Crystal, Space group, Case, Method, Remark, Result
Ni(PF3)(a) → Ni(a) + PF3(a) on the NiAl(100) surface terminated by Al, -, -, RPBE//rev-vdW-DF2, "only an estimate, as no saddle converged", activation barrier from the adsorbed reactant 1.18 eV
orthorhombic HfSi2(110) surface, "Cmcm, #63", "C49 structure, axes c < a < b, 17.7 Å slab, relaxed in the 1×1 cell, cut between atomic planes 0.70 Å apart, with Si outermost on both sides, on one of the slab's two faces, for the Si atom 1.45 Å below the outermost atom", r2SCAN, "r2SCAN probably overstates the clean faces' magnetism; may depend on the slab's thickness; the slab may have begun to change phase, so it may depend on the thickness", outward displacement from the bulk site -0.04 Å; lateral displacement from the bulk site 0.02 Å; Bader charge -0.58 e; shortest Si-Si distance 2.366 Å; atomic magnetic moment 0.00 μB
bare GaN(10-10), -, "O atom (bonded to H and O, and to Ga of the surface) of intact adsorbed H2O2, coverage 1.01 per nm²", HSE06 ΔSCF on r2SCAN+rVV10 geometries, "not checked against measurements; at best metastable, as a reacted form is lower; less sure, as electrons probably drifted into a level that the hole pulls down", core-level O 1s binding-energy shift (relative to O bonded to H and O in gaseous H2O2) -1.12 eV
diamond (C), -, "substitutional Se (SeC), charge -1, spin 1/2, about Cs symmetry, nucleus: C with 4 C at 1.53 to 1.57 Å, 3.07 Å from the atom with the most spin, mean of 2 alike", HSE06, this charge is never the stable one; probably depends on the cell's size, principal ¹³C hyperfine value (smallest in size) 30.8 MHz; principal ¹³C hyperfine value (middle in size) 31.4 MHz; principal ¹³C hyperfine value (largest in size) 33.6 MHz; core-polarization part of the isotropic ¹³C hyperfine coupling 0.18 MHz
reaction H2* + Cl* → HCl* + H* on Al-terminated Al3Ta(110) precovered with 8.6 Cl per nm², -, 1.4 nm² cell, harmonic transition-state theory on optB88-vdW//rev-vdW-DF2, the same calculation in rev-vdW-DF2 missed its lab check on clean surfaces' barriers; the surface itself rearranges; an adsorbed state may be short-lived; the layer has a lower arrangement that the search missed; may include a further rebuilding of the surface, "log10 of the forward rate constant in s⁻¹ (200 °C, per site at unit coverages) -10.0; log10 of the forward rate constant in s⁻¹ (300 °C, per site at unit coverages) -6.7; log10 of the forward rate constant in s⁻¹ (400 °C, per site at unit coverages) -4.4"
[Cu(C7H6N2)(H2O)5]2+ in water, -, "octahedral, doublet, ligand bound by 1 ring N, protonated at ring N; ligand, in any protonation state: benzimidazole", ωB97M-V/SMD//B3LYP-D4 with no outer waters, -, intrinsic atomic orbital charge on Cu 1.44 e; intrinsic atomic orbital charge on the benzimidazole ligand 0.19 e; mean intrinsic atomic orbital charge per water ligand 0.07 e; intrinsic atomic orbital charge on the most positive H 0.440 e; spin population on Cu 0.79
V_O + N near the interface of a-HfO2 on a-In2O3, -, 2.4 Å into the amorphous In2O3 from interface 1, HISS, one site in one model; shallow levels aren't counted; includes a wider rearrangement of the stack; a more oxidized form may be more stable, stable charge with the Fermi level at the VBM of amorphous In2O3 5 e
interstitially incorporated Mn in amorphous HfO2, -, Fermi level at mid-gap, PBEsol on r2SCAN geometries, not checked against measurements; a learned potential made the glass; this method may prefer other sites, most stable charge state 2 e
"tetragonal polymorph of ZrO2 (P42/nmc) with 12.5% of its cations replaced by Al, one cation plane normal to the polar phase's b axis being filled before the adjacent one is started, and 3.12% of its O sites left vacant to balance the charge", -, "stress-free, Zr28Al4O62 cell", PBEsol, the same calculation in r2SCAN+rVV10 missed its lab check; the polar phase is strongly distorted, energy relative to the polar Pca21 phase -29.6 meV per formula unit
interstitially incorporated Pd in amorphous Ta50C25N25, -, "relaxed from the largest voids, mean over sites", r2SCAN, a learned potential made the glass, Bader charge of Pd (at rest) -0.49 e; Bader volume of Pd (at rest) 16.3 Å³; magnetic moment of Pd (at rest) 0 μB; distance from Pd to its nearest atom (at rest) 2.19 Å
hexagonal Pd2Si, "P-62m, #189", "vacancy-mediated Zn diffusion, on Pd's site, paired with a vacancy of Pd", RPBE on r2SCAN geometries, not checked against measurements; activation energies built on it missed their lab check, migration barrier (within the (001) plane) 0.96 eV; upper bound on the migration barrier (in all three dimensions) 1.20 eV; top of the highest hop in which the guest moves (above the lowest guest-vacancy pair) 0.18 eV
the aqueous cleavage of the Si-N bond of Si(NHSiH3)2(NH2)-NH2 (a cluster model of silicon nitride) by HF2⁻ with NH4⁺, -, "3 further explicit waters, etchant at 1 mol/L, its parts already together, associative path", r2SCAN-D4/SMD//B3LYP-D4, this method missed its lab check; ωB97M-V's Si-N barriers are far below those from measured etch rates, "Gibbs energy barrier at 25 °C (largest rise from the reactants or any minimum reached first, even off the path) 29.3 kJ/mol; log10 of the Eyring rate per bond in s⁻¹ (25 °C, 1 mol/L of preassociated etchant) 7.7"
bare hexagonal La2O3(0001), -, "etch step *La + *OH + HF(g) → *La-F + H2O(g) (HF turning OH into H2O; once the site has reacted with 1 HF), 1.20 nm² cell", HSE06-D3(BJ)//r2SCAN+rVV10, not checked against measurements, reaction energy (from the separated reactants to the separated products) -0.67 eV
ZrO2 (amorphous), -, "reaction Zr-O + CH3OH → Zr-OCH3 + H-O of one molecule with one Zr-O bond, at one 2.02 Å bond picked for a low transition state, with the attacked Zr bonded to 6 O, and the leaving O to 3 Zr at angles of 130° and 132° to the bond, at the transition state", r2SCAN+rVV10, a learned potential made the glass; other bonds change too; the attacked bond doesn't fully break, imaginary wavenumber with the rest of the glass held still 451 cm-1; distance from the attacked Zr to the leaving O 2.21 Å; distance from the attacked Zr to the molecule's O 2.43 Å; distance from the molecule's O to the transferred H 1.27 Å; distance from the leaving O to the transferred H 1.16 Å
amorphous In-Ga-Zn oxide (In:Ga:Zn = 2:1:3), -, "Zn atom (bonded to 5 O at 1.94 to 2.50 Å), defect-free, quenched sample 4", LAK on r2SCAN geometries, "such values missed their lab check; a learned potential made the glass; the sign means little, as η is near 1", quadrupole coupling C_Q of ⁶⁷Zn 18.1 MHz
reaction Al(C2H5)F2* → AlF2* + C2H5* on Al-terminated D0₂₃-ZrAl3(110), -, -, r2SCAN+rVV10//rev-vdW-DF2, this method puts whole depositions too far uphill, reaction energy (each species adsorbed separately) 0.56 eV
wurtzite AlN, "P6_3mc, #186", "Si-Zr pair (SiAl–ZrAl), in its lowest form at each charge", HSE06, the pair may not be bound; not checked against measurements, "relaxation volume (charge +2, Fermi level at the valence band top) 5.3 Å³; relaxation volume (charge +2, Fermi level at the conduction band bottom) 19.3 Å³; slope of the formation energy with tensile biaxial strain in the (001) plane (charge +2, Fermi level at the valence band top) 29 meV/%; slope of the formation energy with tensile strain under uniaxial stress along [100] (charge +2, Fermi level at the valence band top, minimum over orientations) -7 meV/%; slope of the formation energy with tensile strain under uniaxial stress along [100] (charge +2, Fermi level at the valence band top, maximum over orientations) 20 meV/%"
the gas-phase protolysis Hf(N(CH3)2)3Cp + CH3OH → Hf(N(CH3)2)2(CH3O)Cp + HN(CH3)2, -, -, ωB97X-D3(BJ), -, reaction entropy at 298 K and 1 bar 15.7 J/(mol K); zero-point contribution to the reaction enthalpy 2.2 kJ/mol
amorphous In-Ga-Zn oxide (In:Ga:Zn = 1:4:1), -, "O atom (bonded to 3 Ga and 1 Zn; 3.77 Å from the defect) at an O vacancy holding two H (charge +2; as one H on metal and a hydroxyl; the missing O was bonded to 2 Ga and 1 Zn; nearest metals Ga at 1.8 Å, Ga at 1.9 Å, Zn at 2.6 Å, Ga at 2.9 Å and Ga at 3.7 Å)", r2SCAN, such values missed their lab check; a learned potential made the glass, quadrupole coupling C_Q of ¹⁷O -3.68 MHz; field-gradient asymmetry η 0.39
amorphous In-Ga-Zn oxide (In:Ga:Zn = 10:1:1), -, "O atom (bonded to 2 In and 1 Ga; 1.93 Å from the defect) at interstitial H (charge -1; as a hydroxyl; nearest metals In at 2.5 Å, In at 2.7 Å, In at 2.8 Å, Ga at 2.8 Å and Ga at 2.9 Å)", HSE06 on r2SCAN geometries, "such values missed their lab check; a learned potential made the glass; it may ionize in a larger cell; metals trap two of the electrons, and in HSE06 such forms are almost never as stable as charge +1", quadrupole coupling C_Q of ¹⁷O 4.55 MHz
first intermediate in the cleavage of the Si–O bond of the SiO2 cluster model Si(OH)2F-OSi(OH)3 by H3PO4 in aqueous solution, -, "6 further explicit waters, etchant at 1 mol/L, associative path; at this point: adduct", B3LYP-D4/C-PCM, -, Si-O distance (bond to the leaving group) 1.637 Å
clean MgO(100), -, "surface Mg atom (bonded to 5 O; 2.2 Å below the adsorbate-free surface's top heavy atom) beside intact adsorbed TaCl5, coverage 0.71 per nm²", HSE06 ΔSCF on r2SCAN+rVV10 geometries, "its lab check passed, but had no case like this; a bond of the surface opens", core-level Mg 2p3/2 binding-energy shift (relative to the substrate's own line) 0.44 eV
AlH(CH3)2* → AlH(CH3)* + CH3* step on a mixed Al/Sc-terminated Al3Sc(111) slab carrying 3.0 co-adsorbed Cp per nm², -, 2.03 nm² cell, optB88-vdW//rev-vdW-DF2, the same calculation in rev-vdW-DF2 missed its lab check on clean surfaces' barriers; the surface itself rearranges; may include a further rebuilding of the surface; the clean surface's cell may differ in width, "energy of the transition state less that on the clean surface, both relative to the gas 0.53 eV"
amorphous In-Ga oxide (In:Ga = 1:5), -, "O atom (of a hydroxyl; neighbours Ga at 1.89 Å (which has 4 O), Ga at 1.90 Å (4 O); H at 1.018 Å; 1.02 Å from the defect) at interstitial H (charge +1; as a hydroxyl; nearest metals Ga at 2.3 Å, Ga at 2.5 Å, Ga at 2.6 Å, Ga at 3.0 Å and Ga at 3.2 Å)", r2SCAN, "not checked against measurements; a learned potential made the glass; without the cell's charged background, about 0.2 eV higher per unit of positive charge; with the core hole its sign may differ", initial-state O 1s binding-energy shift (relative to its element's mean in the defect-free film) 0.77 eV; initial-state O 1s binding-energy shift (relative to the same atom without the defect) 2.06 eV